compound  symmetry  case  functional  remark  surface energy [J/m²]
NiCaSi$_3$(100) surface  No. 107  thickness t = 6.1 Å  DFT-r2SCAN  -  1.1
InCuPtHf(110) surface  No. 216  thickness t = 9.1 Å  PET-OMat-S (machine-learned potential)  -  1.3
CoW$_2$(100) surface  No. 140  thickness t = 11.8 Å  EAM (force field)  -  2.8
CrScAs$_2$(11-20) surface  No. 166  thickness t = 7.5 Å  DFT (LDA)  doubtful: it includes the strain energy of another functional's geometry  1.6
Sn$_2$IrRhCa(100) surface  No. 129  thickness t = 8.8 Å  DFT (LDA)  doubtful: it includes the strain energy of another functional's geometry  1.2
CsRbIn2O2  Cm  (010) surface, 7.1 Å film  DFT-r2SCAN  doubtful: the cells may differ in a second way, such as a distortion that only some of them made, so their differences needn't come from the stated change  0.2
Zr5RhZn4  P4/mmm  (110) surface, 4.7 Å film  DFT-PBEsol  -  1.9
Fe$_2$Ba$_2$OSe$_2$F$_2$(100) surface  No. 139  thickness t = 4.1 Å  DFT-r2SCAN  -  0.6
R-Nb2O5  C2/m  (010) surface, 7.6 Å film  DFT-PBEsol  -  0.7
LuFrS$_2$(11-20) surface  No. 166  thickness t = 6.0 Å  r2SCAN+SOC  -  0.6
Pd$_2$Co$_5$Fe(11-20) surface  No. 156  thickness t = 3.8 Å  HSE12  doubtful: it includes the strain energy of another functional's geometry  1.6
ScSbSe(110) surface  No. 129  thickness t = 13.4 Å  DFT (LDA)  doubtful: it includes the strain energy of another functional's geometry  0.6
NiCaSiGe$_2$(100) surface  No. 107  thickness t = 8.4 Å  MACE-MPA-0 (machine-learned potential)  -  0.7
InSc$_8$S$_4$(101) surface  No. 87  thickness t = 3.4 Å  PET-OMat-S (machine-learned potential)  -  1.1
Al$_2$NP(010) surface  No. 8  thickness t = 8.7 Å  DFT (LDA)  doubtful: it includes the strain energy of another functional's geometry  1.1
SrLiP(11-20) surface  No. 187  thickness t = 6.4 Å  DFT-r2SCAN  -  1.0